rev-vdW-DF2 run on dissociation of adsorbed SiH3SiHSiH3 into adsorbed SiH3SiH and SiH3 on Si-terminated hexagonal MoSi2(10-11) (remark: a lower path, on which other bonds change too, may exist; the barrier may be far too high, as the path may not begin at the reactant's lowest pose) finished: d(Si–Si) at the saddle point for the bond being cleaved = 2.72 Å, magnitude of the imaginary frequency at the transition state in the rigid-slab approximation = 86 cm-1, net Bader charge of the adsorbate at the transition state = 0.02 e, zero-point energy correction to the forward activation energy = 0.01 eV